First-principles data

P4/nmm HfSiS(001) on P21/c LaVO4(001); r²SCAN+rVV10 (remark: this method failed a lab check: work of separation); work of separation 0.552 J/m²
rhombohedral Bi2Te2S(0001) deposited on orthorhombic RbO(011); r²SCAN+rVV10; work of separation 0.404 J/m²; shortest distance across 3.68 Å; interface dipole 2.82 eV
body-centered cubic molybdenum(110) deposited on cubic gallium antimonide (110); r²SCAN+rVV10 (remark: this method failed a lab check: work of separation); work of separation 2.45 J/m²
trigonal CaO2H2(0001) deposited on hexagonal molybdenum ditelluride (0001), fit 2; r²SCAN+rVV10; work of separation 0.246 J/m²; shortest distance across 2.61 Å; interface dipole -0.193 eV